Formula  Space group  Case  Functional  Remark  Result
FeIr<sub>9</sub>Cu<sub>2</sub>  P4/mmm  -  DFT-r2SCAN  -  net magnetization 0.40 Bohr magnetons per atom
NbSe<sub>2</sub>  P6<sub>3</sub>/mmc  biaxially strained by -3% in the (0001) plane  rev-vdW-DF2  -  DOS near E<sub>F</sub> (about ±0.4 eV) 0.596 states/eV per atom; elastic strain energy 23.61 meV/atom; mean biaxial stress (tension positive) -6.042 GPa
V<sub>5</sub>Ta<sub>3</sub>  P4/mmm  -  DFT (LDA)  doubtful: it includes the strain energy of another functional's geometry  formation energy per atom 0.06 eV atom⁻¹
NaAlS<sub>2</sub>  R3m  lattice parameters set to AgAlS<sub>2</sub> values  DFT-HSE06  -  calculated band-gap energy 3.51 eV
FePd<sub>2</sub>Ni  P2/m  under 8 GPa  DFT-PBEsol  -  lattice parameter a 4.451 Å; unit-cell edge length b 2.643 Å; c lattice constant 4.562 Å; crystal density 10.79 g/cm³; ⟨d<sub>NN</sub>⟩ 2.578 Å; shortest Pd nearest-neighbour distance 2.578 Å
HfGe  Immm  -  DFT-r2SCAN  -  cell volume per atom 19.0 Å3/atom
NiGe  C2/m  biaxially strained by +0.5% in the (001) plane  DFT-r2SCAN  -  lattice parameter a 11.74 Å; unit-cell edge length b 3.802 Å; c lattice constant 4.878 Å; crystal density 8.175 g/cm³; ⟨d<sub>NN</sub>⟩ 2.409 Å; shortest Ge nearest-neighbour distance 2.381 Å
BeCd<sub>2</sub>Te<sub>2</sub>Se  Cm  lattice parameters set to BeZn<sub>2</sub>Te<sub>2</sub>Se values  HSE12  -  calculated minimum direct band gap 2.012 eV
CrV<sub>2</sub>WN<sub>4</sub>  P-6m2  -1.5% strain applied along the [0001] axis  PBEsol+DMFT  -  maximum dynamically screened moment of a d shell in the paramagnetic state 0.529 μB; largest instantaneous d-shell magnetic moment 1.972 μB; mass enhancement m*/m 1.338
Mo<sub>3</sub>Pt<sub>5</sub>  Pmm2  +1.2% strain applied along the [100] axis  PET-OMat-S (machine-learned potential)  -  elastic strain energy 1.258 meV/atom; σ (uniaxial, tension positive) 2.165 GPa
Sr<sub>3</sub>Cr<sub>2</sub>S<sub>8</sub>  R-3m  -  DFT-r2SCAN  -  cell volume per atom 23.8 Å3/atom
Fe<sub>9</sub>Al<sub>3</sub>O<sub>2</sub>  P-3m1  -  PET-OMat-S (machine-learned potential)  -  isotropic shear modulus μ (Hill approximation) 20.09 GPa; polycrystalline Young's modulus (Hill) 54.43 GPa; elastic stiffness constant C<sub>11</sub> 94.24 GPa; elastic stiffness constant C<sub>12</sub> 51.35 GPa; elastic stiffness constant C<sub>13</sub> 43.43 GPa; elastic stiffness constant C<sub>33</sub> 96.64 GPa
IrAl<sub>8</sub>  I4/mmm  -  DFT-HSE06  -  DOS near E<sub>F</sub> (about ±0.2 eV) 0.380 states/eV per atom
BaYCu<sub>2</sub>Si<sub>2</sub>  P-3m1  lattice parameters set to BaYCu<sub>2</sub>Ge<sub>2</sub> values  HSE03  -  DOS near E<sub>F</sub> (about ±0.2 eV) 0.385 states/eV per atom
MgPbP<sub>2</sub>  I-42d  +2.4% strain applied along the [001] axis  r2SCANh  -  strong-absorption onset (α = 10 μm⁻¹) 1.895 eV; R(589 nm) 41.60 %; index of refraction at 589 nm 4.290; k at 589 nm 1.182; index of refraction at 193 nm 1.675; k at 193 nm 2.346
CrZr<sub>2</sub>NbN<sub>4</sub>  C2/m  -  DFT-PBEsol  -  cell volume per atom 10.6 Å3/atom